DFT results

Q: What does DFT-PBEsol give for RuPt [C2/m]?
A: The density of states within about 0.4 eV of the Fermi level is 1.304 states/eV per atom, the Drude plasma energy (mean over directions) is 6.344 eV and the resistivity times mean free path, ρλ (mean over directions) is 5.280 10⁻¹⁶ Ω m².

Q: What does DFT-PBE give for a neutral Ti-on-Nb antisite in TiNbSi4 (titanium niobium silicide) [Amm2, orthorhombic] (30-atom supercell)?
A: The density of states within about 0.4 eV of the Fermi level is 0.394 states/eV per atom.

Task: estimate the DFT (LDA) result for P substituting for S in MoS2Se2Ta [P-6m2, hexagonal] (substituted fraction x = 1/8).
Answer: density of states within about 0.4 eV of the Fermi level 0.415 states/eV per atom

Task: estimate the DFT-r2SCAN result for B substituting for C (next to 1 Nb, 4 Ta and 1 Ti) in TiTa2NbC4 (titanium tantalum niobium carbide) [Cmmm, orthorhombic] (12.5% B doping).
Answer: density of states within about 0.4 eV of the Fermi level 0.305 states/eV per atom

Q: What does DFT (LDA) give for C3GeSi4 [P-43m, cubic] (remark: doubtful)?
A: The density of states within about 0.4 eV of the Fermi level is 0.115 states/eV per atom.

Task: estimate the PBE+D3(BJ) result for Ga substituting for Si in CCdSiTe [P3m1, trigonal] (substituted fraction x = 1/9).
Answer: density of states within about 0.4 eV of the Fermi level 0.231 states/eV per atom

Task: estimate the DFT-r2SCAN result for Co3Ni2Si10 (cobalt nickel silicide) [C2/m, monoclinic].
Answer: density of states within about 0.4 eV of the Fermi level 0.192 states/eV per atom

Q: What does rev-vdW-DF2 give for Hf2S2SeTe [Pm]?
A: The density of states within about 0.4 eV of the Fermi level is 0.165 states/eV per atom.

Task: estimate the DFT-PBEsol result for CoNiPtSi6 (cobalt nickel platinum silicide) [Imm2, orthorhombic].
Answer: density of states within about 0.4 eV of the Fermi level 0.174 states/eV per atom and energy of mixing from CoNi2Si6 and CoPt2Si6 in the Immm structure 12.57 meV/atom

Q: What does MS2 give for B2CHg3Ru9 [P-3m1, trigonal]?
A: The density of states within about 0.4 eV of the Fermi level is 0.711 states/eV per atom, the spin polarisation near the Fermi level is -1.96 % and the largest spin moment on one atom is 0.600 μB.

Q: What does r2SCAN+rVV10 give for ordered IrAl0.75Ga0.25 [Im-3m, cubic] (remark: doubtful)?
A: The density of states within about 0.4 eV of the Fermi level is 0.257 states/eV per atom.

Task: estimate the r2SCAN+SOC result for Ba3P (barium phosphide) [P-31m, trigonal].
Answer: density of states within about 0.4 eV of the Fermi level 1.091 states/eV per atom

Task: estimate the AM05 result for NaTi2O3 [P-3m1].
Answer: density of states within about 0.4 eV of the Fermi level 0.315 states/eV per atom

Q: What does optB88-vdW give for P substituting for Se (site 3 of 5) in ordered HfSe1.25Te0.75 [Cm, monoclinic] (10% P doping)?
A: The density of states within about 0.4 eV of the Fermi level is 0.201 states/eV per atom.

Q: What does DFT-PBEsol give for Mg2MnO8Pt2Ti [C2/m, monoclinic]?
A: The density of states within about 0.4 eV of the Fermi level is 0.190 states/eV per atom, the spin polarisation near the Fermi level is 7.46 % and the largest spin moment on one atom is 3.455 μB.

Q: What does DFT-PBE give for Hf substituting for Nb in NbMoN2 (niobium molybdenum nitride) [Pmm2, orthorhombic] (substituted fraction x = 1/8)?
A: The density of states within about 0.4 eV of the Fermi level is 0.381 states/eV per atom.